DFT results

Task: estimate the r2SCAN+rVV10 result for monoclinic Ir2O7Sn in C2/c, no. 15.
Answer: formation enthalpy -1.12 eV atom⁻¹